{"formula": "hexagonal TaRuGa", "sg": "P-62m, hexagonal", "xc": "r2SCAN", "states at the Fermi level per eV per atom of its element (Ta 5d)": 0.37, "states at the Fermi level per eV per atom of its element (Ru 4d)": 0.25, "states at the Fermi level per eV per atom of its element (Ga 4s)": 0.012, "states at the Fermi level per eV per atom of its element (Ga 4p)": 0.12}
{"formula": "tetragonal Ag₂GaGeS₄", "sg": "I-4, tetragonal", "xc": "r2SCAN", "states at the Fermi level per eV per atom of its element (Ag 4d)": 0.048, "states at the Fermi level per eV per atom of its element (Ga 4s)": 0.020, "states at the Fermi level per eV per atom of its element (Ga 4p)": 0.067, "states at the Fermi level per eV per atom of its element (Ge 4s)": 0.53, "states at the Fermi level per eV per atom of its element (Ge 4p)": 0.006, "states at the Fermi level per eV per atom of its element (S 3p)": 0.30}
{"formula": "Y3Au2Ga", "sg": "P4/mmm", "xc": "r2SCAN", "states at the Fermi level per eV per atom of its element (Y 4d)": 0.69, "states at the Fermi level per eV per atom of its element (Au 5d)": 0.078, "states at the Fermi level per eV per atom of its element (Ga 4s)": 0.041, "states at the Fermi level per eV per atom of its element (Ga 4p)": 0.28}
{"formula": "rhombohedral MgHf₃Rh₄", "sg": "R-3m, rhombohedral", "xc": "r2SCAN", "states at the Fermi level per eV per atom of its element (Hf 5d)": 0.58, "states at the Fermi level per eV per atom of its element (Rh 4d)": 0.72}
{"formula": "La2Rh2Ir3B4", "sg": "Fmmm", "xc": "r2SCAN", "states at the Fermi level per eV per atom of its element (La 5d)": 0.58, "states at the Fermi level per eV per atom of its element (La 4f)": 0.11, "states at the Fermi level per eV per atom of its element (Rh 4d)": 0.28, "states at the Fermi level per eV per atom of its element (Ir 5d)": 0.26, "states at the Fermi level per eV per atom of its element (B 2p)": 0.15}
{"formula": "orthorhombic Ca₂Au₅Ge₃", "sg": "Ibam, orthorhombic", "xc": "r2SCAN", "states at the Fermi level per eV per atom of its element (Ca 3d)": 0.29, "states at the Fermi level per eV per atom of its element (Au 5d)": 0.11, "states at the Fermi level per eV per atom of its element (Ge 4s)": 0.056, "states at the Fermi level per eV per atom of its element (Ge 4p)": 0.48}
{"formula": "tetragonal PdGa₄Al", "sg": "I4/mcm, tetragonal", "xc": "r2SCAN", "states at the Fermi level per eV per atom of its element (Pd 4d)": 0.070, "states at the Fermi level per eV per atom of its element (Ga 4s)": 0.052, "states at the Fermi level per eV per atom of its element (Ga 4p)": 0.13, "states at the Fermi level per eV per atom of its element (Al 3p)": 0.094}
{"formula": "orthorhombic Sr₆Ag₂Ga", "sg": "Fmmm, orthorhombic", "xc": "r2SCAN", "states at the Fermi level per eV per atom of its element (Sr 4d)": 0.68, "states at the Fermi level per eV per atom of its element (Ag 4d)": 0.029, "states at the Fermi level per eV per atom of its element (Ga 4s)": 0.031, "states at the Fermi level per eV per atom of its element (Ga 4p)": 0.65}
{"formula": "orthorhombic Tl₃Se₂S", "sg": "Immm, orthorhombic", "xc": "r2SCAN+rVV10", "states at the Fermi level per eV per atom of its element (Tl 6s)": 0.24, "states at the Fermi level per eV per atom of its element (Tl 6p)": 0.087, "states at the Fermi level per eV per atom of its element (Se 4p)": 0.42, "states at the Fermi level per eV per atom of its element (S 3p)": 0.35}
{"formula": "rhombohedral LaAuS", "sg": "R-3m, rhombohedral", "xc": "r2SCAN+rVV10", "states at the Fermi level per eV per atom of its element (La 5d)": 0.40, "states at the Fermi level per eV per atom of its element (La 4f)": 0.062, "states at the Fermi level per eV per atom of its element (Au 5d)": 0.039, "states at the Fermi level per eV per atom of its element (S 3p)": 0.051}
{"formula": "monoclinic BaSr₂PtO₆", "sg": "P2₁/c, monoclinic", "xc": "r2SCAN", "states at the Fermi level per eV per atom of its element (Ba 5d)": 0.096, "states at the Fermi level per eV per atom of its element (Sr 4d)": 0.084, "states at the Fermi level per eV per atom of its element (Pt 5d)": 1.60, "states at the Fermi level per eV per atom of its element (O 2p)": 0.43}
{"formula": "MnGaSi", "sg": "I4/mmm", "xc": "r2SCAN", "states at the Fermi level per eV per atom of its element (Mn 3d)": 0.85, "states at the Fermi level per eV per atom of its element (Ga 4s)": 0.028, "states at the Fermi level per eV per atom of its element (Ga 4p)": 0.25, "states at the Fermi level per eV per atom of its element (Si 3p)": 0.052}
{"formula": "YNi11Si", "sg": "C2/m", "xc": "r2SCAN", "states at the Fermi level per eV per atom of its element (Y 4d)": 0.26, "states at the Fermi level per eV per atom of its element (Ni 3d)": 1.08, "states at the Fermi level per eV per atom of its element (Si 3p)": 0.26}
{"formula": "orthorhombic VCrNi₆", "sg": "Pmm2, orthorhombic", "xc": "r2SCAN", "states at the Fermi level per eV per atom of its element (V 3d)": 0.78, "states at the Fermi level per eV per atom of its element (Cr 3d)": 1.32, "states at the Fermi level per eV per atom of its element (Ni 3d)": 0.71}
{"formula": "monoclinic La₅Cu₂Ga₅", "sg": "C2/m, monoclinic", "xc": "r2SCAN", "states at the Fermi level per eV per atom of its element (La 5d)": 0.88, "states at the Fermi level per eV per atom of its element (La 4f)": 0.10, "states at the Fermi level per eV per atom of its element (Cu 3d)": 0.13, "states at the Fermi level per eV per atom of its element (Ga 4s)": 0.015, "states at the Fermi level per eV per atom of its element (Ga 4p)": 0.68}
{"formula": "monoclinic Sc₄FeAl", "sg": "C2/c, monoclinic", "xc": "r2SCAN", "states at the Fermi level per eV per atom of its element (Sc 3d)": 0.86, "states at the Fermi level per eV per atom of its element (Fe 3d)": 0.58, "states at the Fermi level per eV per atom of its element (Al 3p)": 0.50}
{"formula": "monoclinic Ru₂Rh", "sg": "C2/m, monoclinic", "xc": "r2SCAN", "states at the Fermi level per eV per atom of its element (Ru 4d)": 0.87, "states at the Fermi level per eV per atom of its element (Rh 4d)": 0.88}
{"formula": "VNi12Zn3", "sg": "P4/mmm", "xc": "r2SCAN", "states at the Fermi level per eV per atom of its element (V 3d)": 0.43, "states at the Fermi level per eV per atom of its element (Ni 3d)": 0.62, "states at the Fermi level per eV per atom of its element (Zn 3d)": 0.018}
{"formula": "cubic TiCrMnAl", "sg": "F-43m, cubic", "xc": "r2SCAN", "states at the Fermi level per eV per atom of its element (Ti 3d)": 0.43, "states at the Fermi level per eV per atom of its element (Cr 3d)": 0.23, "states at the Fermi level per eV per atom of its element (Mn 3d)": 0.91, "states at the Fermi level per eV per atom of its element (Al 3p)": 0.062}
{"formula": "rhombohedral Ce₂Ir₅B₂", "sg": "R-3m, rhombohedral", "xc": "r2SCAN", "states at the Fermi level per eV per atom of its element (Ce 5d)": 0.34, "states at the Fermi level per eV per atom of its element (Ce 4f)": 1.15, "states at the Fermi level per eV per atom of its element (Ir 5d)": 0.26, "states at the Fermi level per eV per atom of its element (B 2p)": 0.15}
{"formula": "cubic AlTa₇N₈", "sg": "Fm-3m, cubic", "xc": "r2SCAN", "states at the Fermi level per eV per atom of its element (Al 3p)": 0.023, "states at the Fermi level per eV per atom of its element (Ta 5d)": 0.68, "states at the Fermi level per eV per atom of its element (N 2p)": 0.15}
{"formula": "tetragonal CeAuSb₂", "sg": "P4/nmm, tetragonal", "xc": "r2SCAN+rVV10", "states at the Fermi level per eV per atom of its element (Ce 5d)": 0.23, "states at the Fermi level per eV per atom of its element (Ce 4f)": 1.01, "states at the Fermi level per eV per atom of its element (Au 5d)": 0.055, "states at the Fermi level per eV per atom of its element (Sb 5s)": 0.022, "states at the Fermi level per eV per atom of its element (Sb 5p)": 0.24}
{"formula": "tetragonal FePd₁₂Ga₃", "sg": "P4/mmm, tetragonal", "xc": "r2SCAN", "states at the Fermi level per eV per atom of its element (Fe 3d)": 0.46, "states at the Fermi level per eV per atom of its element (Pd 4d)": 0.76, "states at the Fermi level per eV per atom of its element (Ga 4s)": 0.18, "states at the Fermi level per eV per atom of its element (Ga 4p)": 0.16}
{"formula": "TiNbGe", "sg": "P4/nmm", "xc": "r2SCAN", "states at the Fermi level per eV per atom of its element (Ti 3d)": 0.68, "states at the Fermi level per eV per atom of its element (Nb 4d)": 0.66, "states at the Fermi level per eV per atom of its element (Ge 4s)": 0.004, "states at the Fermi level per eV per atom of its element (Ge 4p)": 0.061}